DFT results

r2SCAN gives Gd3AlO (space group Pm-3m) a volumetric mass density of 7.82 g/cm^3, a ΔE vs. competing phases of 20 meV atom⁻¹, a cohesive energy of 5.13 eV/atom and a total density of states (TDOS) at E<sub>F</sub> of 0.36 per eV per atom. r2SCAN predicts that Ga<sub>2</sub>Sr<sub>3</sub>O<sub>6</sub> (space group P2<sub>1</sub>/c, No. 14) has a volumetric mass density of 4.68 g/cm^3, a ΔE vs. competing phases of 33 meV atom⁻¹ and a cohesive energy of 5.19 eV/atom. revTPSS gives Pd<sub>5</sub>B (space group P2<sub>1</sub>/c, No. 14) a volumetric mass density of 11.14 g/cm^3 and a total density of states (TDOS) at E<sub>F</sub> of 0.34 per eV per atom. r2SCAN gives MgAs2O6 (space group P-31m) a volumetric mass density of 5.01 g/cm^3, a ΔE vs. competing phases of -49 meV atom⁻¹ and a cohesive energy of 4.49 eV/atom. r²SCAN+rVV10 gives HgLi<sub>2</sub>SiSe<sub>4</sub> (space group I-42m, No. 121) a volumetric mass density of 4.92 g/cm^3, a ΔE vs. competing phases of -10 meV atom⁻¹ and a cohesive energy of 3.28 eV/atom. r2SCAN predicts that Li2TaO3 (space group Immm) has a volumetric mass density of 7.38 g/cm^3, a ΔE vs. competing phases of 100 meV atom⁻¹, a cohesive energy of 5.84 eV/atom and a total density of states (TDOS) at E<sub>F</sub> of 0.18 per eV per atom. r2SCAN predicts that Cu<sub>7</sub>Ge (space group P-6m2, No. 187) has a volumetric mass density of 9.06 g/cm^3, a ΔE vs. competing phases of 5 meV atom⁻¹, a cohesive energy of 3.89 eV/atom and a total density of states (TDOS) at E<sub>F</sub> of 0.28 per eV per atom. r2SCAN predicts that CuIn3P2S2 (space group P-4m2) has a volumetric mass density of 4.73 g/cm^3, a ΔE vs. competing phases of 15 meV atom⁻¹ and a cohesive energy of 3.46 eV/atom. r2SCAN gives ZnIrTi (space group P6<sub>3</sub>/mmc, No. 194) a volumetric mass density of 11.67 g/cm^3, a ΔE vs. competing phases of 182 meV atom⁻¹, a cohesive energy of 4.95 eV/atom and a total density of states (TDOS) at E<sub>F</sub> of 0.68 per eV per atom. r2SCAN gives Sn<sub>2</sub>Cu<sub>17</sub> (space group R-3m, No. 166) a volumetric mass density of 8.83 g/cm^3, a ΔE vs. competing phases of 106 meV atom⁻¹, a cohesive energy of 3.72 eV/atom and a total density of states (TDOS) at E<sub>F</sub> of 0.35 per eV per atom. r²SCAN+rVV10 predicts that cubic GeTe (space group Fm-3m) has a volumetric mass density of 6.33 g/cm^3, a ΔE vs. competing phases of 49 meV atom⁻¹ and a cohesive energy of 3.30 eV/atom. In experiments on it, the density is 6.14 g/cm³ (halite). In experiments on GeTe (R3m), the cohesive energy is 589 kJ/mol (heats of formation). r²SCAN+rVV10 gives SnCd<sub>2</sub>Ag<sub>2</sub>Se<sub>5</sub> (space group C2/m, No. 12) a volumetric mass density of 7.13 g/cm^3, a ΔE vs. competing phases of 42 meV atom⁻¹, a cohesive energy of 3.02 eV/atom and a total density of states (TDOS) at E<sub>F</sub> of 0.25 per eV per atom. r2SCAN gives ZnTiZrN (space group Cmcm, No. 63) a volumetric mass density of 6.50 g/cm^3, a ΔE vs. competing phases of -18 meV atom⁻¹, a cohesive energy of 5.36 eV/atom and a total density of states (TDOS) at E<sub>F</sub> of 0.51 per eV per atom. HSE06 predicts that Ga<sub>7</sub>Fe<sub>8</sub>CoTe<sub>8</sub>O<sub>48</sub> (space group P312, No. 149) has a volumetric mass density of 6.13 g/cm^3 and a ΔE vs. competing phases of 68 meV atom⁻¹. r2SCAN gives Sc<sub>2</sub>Si (space group I4/mcm, No. 140) a volumetric mass density of 3.22 g/cm^3, a ΔE vs. competing phases of 115 meV atom⁻¹, a cohesive energy of 4.85 eV/atom and a total density of states (TDOS) at E<sub>F</sub> of 0.68 per eV per atom. r2SCAN predicts that In<sub>4</sub>Pd<sub>17</sub>Se<sub>4</sub> (space group I4/m, No. 87) has a volumetric mass density of 10.23 g/cm^3, a ΔE vs. competing phases of 22 meV atom⁻¹, a cohesive energy of 4.00 eV/atom and a total density of states (TDOS) at E<sub>F</sub> of 0.50 per eV per atom. r2SCAN gives SrBePF (space group P4/nmm) a volumetric mass density of 3.73 g/cm^3, a ΔE vs. competing phases of -18 meV atom⁻¹ and a cohesive energy of 4.60 eV/atom. r²SCAN+U gives HgZn8Fe3(PO4)8 (space group P-1) a volumetric mass density of 4.25 g/cm^3 and a ΔE vs. competing phases of 28 meV atom⁻¹. r²SCAN+rVV10 gives Zr15N16 (space group P-1) a volumetric mass density of 6.95 g/cm^3, a ΔE vs. competing phases of 11 meV atom⁻¹, a cohesive energy of 7.36 eV/atom and a total density of states (TDOS) at E<sub>F</sub> of 0.29 per eV per atom. r2SCAN gives SmGeO (space group R-3m, No. 166) a volumetric mass density of 7.09 g/cm^3 and a ΔE vs. competing phases of -5 meV atom⁻¹. r2SCAN gives Ga<sub>3</sub>Zn<sub>3</sub>Ti (space group R-3m, No. 166) a volumetric mass density of 6.53 g/cm^3, a ΔE vs. competing phases of 19 meV atom⁻¹, a cohesive energy of 2.73 eV/atom and a total density of states (TDOS) at E<sub>F</sub> of 0.30 per eV per atom. r2SCAN predicts that MoCoP2 (space group P63/mmc) has a volumetric mass density of 6.90 g/cm^3, a ΔE vs. competing phases of -13 meV atom⁻¹, a cohesive energy of 4.90 eV/atom and a total density of states (TDOS) at E<sub>F</sub> of 0.45 per eV per atom. r2SCAN gives Ag2InAlSe4 (space group I-4) a volumetric mass density of 5.31 g/cm^3, a ΔE vs. competing phases of 1 meV atom⁻¹ and a cohesive energy of 3.37 eV/atom. revTPSS gives B2 IrY a volumetric mass density of 11.92 g/cm^3 and a total density of states (TDOS) at E<sub>F</sub> of 0.43 per eV per atom.